First-principles data

| formula | space group | theory | elastic shear modulus [GPa] | Young's modulus of elasticity [GPa] | Poisson coefficient | volumetric mass density [g/cm³] | modulus of hydrostatic compression [GPa] | universal elastic anisotropy index |
|---|---|---|---|---|---|---|---|---|
| cubic yttrium rhodium antimonide (Y3Rh8Sb4) | Fm-3m | r2SCAN meta-GGA | 41.9 | 116 | 0.38 | 9.70 | 159 | 0.76 |